DFT results

| Crystal | Symmetry | System | Functional | Remark | Result |
|---|---|---|---|---|---|
| zinc-blende SiGe | F-43m | point defect Mn(i), an ordered alloy, charge +1, spin 2, about C3v symmetry, nucleus: Si with 1 Mn at 2.40 Å and 4 Ge at 2.40 to 2.47 Å, 2.4 Å from the atom with the most spin | PBEsol on HSE06 geometries | - | net spin on the atom (in its Voronoi cell) 0.051 electrons |
| V_N defect in the interface region of Si3N4 on Si(111) | - | a-Si3N4 side, 1.2 Å from interface 1, site with 3 Si nearest neighbors | r²SCAN | one site in one model; one charge is only metastable; the same calculation in HSE06 missed its lab check | transition level above valence band of Si (0/-1) -0.08 eV |
| hexagonal La2O3 | - | point defect Ni(La), μ_tot(q = +2) = 5 μB, μ_tot(q = +1) = 4 μB | HSE | the same atoms are lower as another defect; the spin is unsure; the host itself traps this carrier about as well | transition level above valence band (+2/+1) 0.65 eV; transition level below conduction band (+2/+1) 4.59 eV |
| one Hf atom on free-standing monolayer 1H-MoSe2 with two neighbouring empty Se columns | - | - | HSE06+rVV10 on r²SCAN+rVV10 geometries | not checked against measurements; leaving the opening costs more | barrier to pass through the sheet from where it lands 1.25 eV |
| (101) surface of α-cristobalite SiO2 with 4.9 Q³ silanols per nm² | - | reaction Mg-O-H* + SiH3(NiPr2) → Mg-O-SiH3* + HNiPr2 (next cycle's ligand exchange; following O-H* + MgCp2 → O-Mg(C5H5)* + CpH and then O-Mg(C5H5)* + H2O → O-Mg(OH)* + CpH; the grafted Mg is bonded to two O and one OH of the surface), in-plane supercell area of 1.63 nm² | transition-state theory on HSE06-D3(BJ)//r²SCAN+rVV10 | r2SCAN+rVV10 missed its lab check on barriers; a higher saddle may lie on the way; the reference surface relaxed to a lower form; the starting fragment isn't quite the equation's; the surface rearranged as it relaxed | log10 of the rate constant of crossing the barrier in s⁻¹ (from the adsorbed state, 100 °C) 4.0; log10 of the rate constant of crossing the barrier in s⁻¹ (from the adsorbed state, 200 °C) 5.7; log10 of the rate constant of crossing the barrier in s⁻¹ (from the adsorbed state, 300 °C) 6.8; log10 of the rate constant of crossing the barrier in s⁻¹ (from the adsorbed state, 400 °C) 7.6 |
| W2C | P-31m | migration of the Os interstitial | r²SCAN | - | Bader charge of Os (in the lowest state) -0.29 e; magnetic moment of Os (in the lowest state) 0 μB; relaxation volume (in the lowest state) 15.5 Å³; shortest Os-C distance (in the lowest state) 2.17 Å; shortest Os-W distance (in the lowest state) 2.42 Å |
| Al7ScN8 | Cm | point defect Re(Al), chemically ordered alloy, 2a site, 4 N neighbors, mean bond length 1.91 Å | DD-RSH-CAM | - | emission width at 300 K (electron capture at charge +2) 0.60 eV |
| bare Ir(111) | - | O atom (in CO; bonded to C) of the adsorbed product of the step W(CO)6 → W(CO)5* + CO*, coverage 0.98 per nm² | PBEsol ΔSCF on r²SCAN+rVV10 geometries | its lab check passed, but had no case like this; the product may have lower forms | core-level O 1s binding energy (from the Fermi level, calibrated to one measured line) 532.10 eV |
| nonpolar orthorhombic Pbcn polymorph of Hf0.5Zr0.5O2 at cation fractions of 3.12% Ba and 3.12% W | - | zero stress, one Hf15Zr15BaWO64 special quasirandom structure (SQS) | r²SCAN+rVV10 | - | mean Bader charge of Ba 1.55 e; mean Bader charge of Hf 2.73 e; mean Bader charge of Zr 2.70 e; mean Bader charge of W 3.16 e; mean Bader charge of O -1.34 e |
| H2 adsorbed on Rh(111) with a precoverage of 7.9 NH nm⁻² | - | in-plane cell area 1.01 nm² | r²SCAN+rVV10//rev-vdW-DF2 | the same calculation in rev-vdW-DF2 missed its lab check on clean surfaces; the slab's lower magnetic state isn't used | adsorption energy (negative if bound) -0.12 eV |
| 4H-SiC | P63mc | (F(C) + V(C)) complex, hexagonal and quasi-cubic C sites, net spin 0 μB at charge +1 and 1 μB at charge 0, metastable configuration at charge 0 | HSE | it has rearranged away from the named sites; such values missed their lab check | relaxation energy (charge +1, from the geometry of charge 0) 0.49 eV; Huang Rhys factor (charge +1, from the geometry of charge 0) 10; effective phonon energy (charge +1, along the +1/0 configuration coordinate) 43 meV; relaxation energy (charge 0, from the geometry of charge +1) 0.46 eV; Huang Rhys factor (charge 0, from the geometry of charge +1) 9.0; effective phonon energy (charge 0, along the +1/0 configuration coordinate) 45 meV |
| loss of one H atom from adsorbed HCOOH to the Ru(0001) surface, leaving COOH* and H*, at an oxygen precoverage of 9.8 atoms per nm² | - | in-plane cell area 1.02 nm² | harmonic transition-state theory on optB88-vdW//rev-vdW-DF2 | the same calculation in rev-vdW-DF2 missed its lab check on clean surfaces' barriers; the barrier may be too high, as the path starts above the reactants' lowest state; any barrier to entering the layer is left out | log10 of the reaction probability per collision from the gas (300 °C, if the layer doesn't block it) -6.0 |